The recoil ejection of HfCl4 from the surface of amorphous HfO2 with 6.7 OH per nm², then modified (OH replaced by Cl: 6.7 per nm²) (kick along the outward normal to the group HfCl4 as a whole with ligands that it shared with its neighbours, which has 2 Hf-O and 4 Cl-Hf bonds to the surface and whose Hf lies 2.37 Å below the highest atom, 1.19 nm² cell at 0 K) was studied in r2SCAN meta-GGA (remark: a learned potential made the glass), where its mean Bader charge of the O bonded to it (before the kick) equals -1.21 e.